Simulation summary

With r²SCAN+U, we obtain for CaCuPt2O6 in C2/m a ρ of 7.34 g/cm3 and a formation energy ΔEcp relative to the most competing phases of 39 meV/atom. With r²SCAN+U+rVV10, we obtain for a (201) slab of WOF₆ in Cm a specific surface energy of 0.1 J/m2.